First-principles data

the reaction CH2C(C)CH2O* + O* → CH2C(C)CHO* + OH* on Ru(10-15) by harmonic transition-state theory on RPBE//rev-vdW-DF2 -> log10 of the forward rate coefficient in s⁻¹ per surface site at 200 °C, for unit coverages of the reactants -4.7, log10 of the forward rate coefficient in s⁻¹ per surface site at 300 °C, for unit coverages of the reactants -1.7, log10 of the forward rate coefficient in s⁻¹ per surface site at 400 °C, for unit coverages of the reactants 0.4, log10 of the site-normalized backward rate constant in s⁻¹ at unit coverages, 300 °C -1.3
CH₃C(CH₂)CH₂(ads) → CH₃C(CH)CH₂(ads) + H(ads) on Al₃Sc(111) with mixed Al/Sc termination by harmonic transition-state theory on RPBE//rev-vdW-DF2 -> decadic logarithm of the forward rate coefficient in s⁻¹ at 200 °C 3.5, decadic logarithm of the forward rate coefficient in s⁻¹ at 300 °C 5.1, decadic logarithm of the forward rate coefficient in s⁻¹ at 400 °C 6.2, log10 of the site-normalized backward rate constant in s⁻¹ at unit coverages, 300 °C 3.3
CH₂CNHCH* → CH₂CNHC* + H* on Co(0001) by harmonic transition-state theory on optB88-vdW//rev-vdW-DF2 (remark: the same calculation in rev-vdW-DF2 missed its lab check on barriers) -> decadic logarithm of the forward rate coefficient in s⁻¹ at 200 °C 7.5, decadic logarithm of the forward rate coefficient in s⁻¹ at 300 °C 8.5, decadic logarithm of the forward rate coefficient in s⁻¹ at 400 °C 9.2, log10 of the site-normalized backward rate constant in s⁻¹ at unit coverages, 300 °C 8.1
dissociation step *RhCl(CO)₂ → *RhCl(CO) + *CO on Cl/Rh(111) with 6.0 Cl atoms per nm² already on the surface, A = 1.01 nm² by harmonic transition-state theory on r²SCAN+rVV10//rev-vdW-DF2 (remark: the same calculation in rev-vdW-DF2 missed its lab check on clean surfaces' barriers; an adsorbed state may be short-lived; the slab's lower magnetic state isn't used; may be too fast, as any rise to the separated fragments isn't counted) -> decadic logarithm of the forward rate coefficient in s⁻¹ at 200 °C 7.6, decadic logarithm of the forward rate coefficient in s⁻¹ at 300 °C 8.5, decadic logarithm of the forward rate coefficient in s⁻¹ at 400 °C 9.2